| Formula | Symmetry | Case | Functional | Remark | Result |
|---|---|---|---|---|---|
| S1 Ta1 Te3 Zr1 | P3m1 | (0001) in-plane biaxial strain of -1.5% | optB88-vdW | doubtful | energy relative to the unstrained structure 4.414 meV/atom |
| Cu1 Mo1 Zn2 | I4/mmm | - | DFT (r2SCAN) | - | density ρ 8.700 g/cm³; mean nearest-neighbour distance 2.656 angstrom; cell length a 3.947 angstrom; c 7.114 angstrom; average distance from the Zn site to its 12 nearest neighbors 2.701 angstrom |
| C1 Mo1 N1 Nb1 | C2/m | - | MACE-MPA-0 (machine-learned potential) | - | G_Hill 69.01 GPa; isotropic Young's modulus in the Voigt–Reuss–Hill (VRH) scheme 188.9 GPa; polycrystalline Poisson's ratio ν (Hill average) 0.368; speed of sound (longitudinal, polycrystalline) 6.352 km s⁻¹; transverse elastic wave velocity in the polycrystal 2.899 km s⁻¹; θD from the mean sound velocity 439.2 K |
| Cu4 Ir1 Ti1 | F-43m | - | DFT (r2SCAN) | - | cell length a 6.684 angstrom; density ρ 11.00 g/cm³; mean nearest-neighbour distance 2.497 angstrom; shortest Cu–neighbor distance in the first coordination shell 2.360 angstrom; longest Cu–neighbour distance in the first coordination sphere 2.366 angstrom |